compound	symmetry	case	functional	²⁷Al quadrupolar coupling constant [MHz]	Voronoi spin population of the atom [electrons]
wurtzite aluminum nitride	P6_3mc, #186	germanium-vacancy pair (Ge_Al–V_Al), charge 0, spin 1, about C1 symmetry, nucleus: Al with 4 N at 1.87 to 1.91 Å, 4.6 Å from the atom with the most spin	PBEsol on HSE06 geometries	4.80	0.002